With optB88-vdW//r²SCAN+rVV10, we obtain for the reaction O-H* + MoO2Cl2 → O-MoO2Cl* + HCl at a full inhibitor layer of HCOOH (bound by HCOOH + OH* → CHO2* + H2O; 4.5 per nm²), less one molecule per cell, on amorphous Al$_2$O$_3$ surface bearing 7.2 OH groups per nm² (1.11 nm² surface unit cell) (remark: not checked against measurements; one patch of a glass that a learned potential made; the slab has a lower form) a reaction energy (from the separated reactants to the adsorbed products) of -0.21 eV and a reaction energy (from the separated reactants to the separated products) of 0.34 eV.